## intact N2 molecule in the interstitial space of amorphous In–Ga–Zn oxide (In/Ga/Zn = 1/1/4), at a site beside a void where it rests at charge 0 as an N2 molecule, with N bonded to Zn at 2.44 Å, and N bonded to no metal, Fermi level at the conduction band minimum, against N2 gas
r2SCAN meta-GGA results
remark: a learned potential made the glass; not checked against measurements; without dispersion; one site in one model
E_form, charge state 0: 1.32 eV

## SiHCl adsorbed on Ni-terminated δ-Ni2Si(100) (axes b < a < c)
RPBE//rev-vdW-DF2 results
remark: the same calculation in rev-vdW-DF2 missed its lab check
E_f [SiH4(g)/HCl(g)/H2(g) reference]: -1.50 eV

## Co(0001) with adsorbed CH2C(O)O
optB88-vdW//rev-vdW-DF2 results
remark: the same calculation in rev-vdW-DF2 missed its lab check
E_f [CH4(g)/H2O(g)/H2(g) reference]: 2.27 eV

## SiOCH(CH3)2 on the Si-terminated C49-TiSi2(021) surface (a < c < b)
optB88-vdW//rev-vdW-DF2 results
remark: the same calculation in rev-vdW-DF2 missed its lab check
energy of formation from CH4(g), H2O(g), SiH4(g) and H2(g): 0.52 eV

## Cl interstitial in 1:4:1 (In:Ga:Zn) amorphous In-Ga-Zn oxide, at a site where it rests at charge -1 as a chloride ion, with Cl bonded to Ga at 2.30 Å, In at 2.55 Å, Fermi level at the conduction band minimum, against ½Cl2
HISS results
remark: a learned potential made the glass; not checked against measurements; one site in one model; includes a lasting rearrangement of the glass
E_form, charge state -1: -1.39 eV

## CH2NH2 adsorbed on Al/Co-terminated CoAl(110)
r2SCAN+rVV10//rev-vdW-DF2 results
remark: the same calculation in rev-vdW-DF2 missed its lab check; the slab's lower magnetic state isn't used
E_f [CH4(g)/NH3(g)/H2(g) reference]: 0.44 eV

## W(CH3C(CH2)(CH3)N) adsorbed on W(110)
RPBE//rev-vdW-DF2 results
remark: the same calculation in rev-vdW-DF2 missed its lab check
formation energy w.r.t. W(s) + CH4(g) + NH3(g) + H2(g): 4.37 eV

## F on O's site in amorphous In-Ga-Zn oxide (In:Ga:Zn = 3:1:1), at an O site originally bonded to Zn at 1.91 Å, Zn at 1.94 Å, In at 2.10 Å, Fermi level at the conduction band minimum, against ½F2 and ½O2
DD-PBE0 results
remark: a learned potential made the glass; not checked against measurements; one site in one model; may include the glass's own relaxation
E_form, charge state +1: -1.00 eV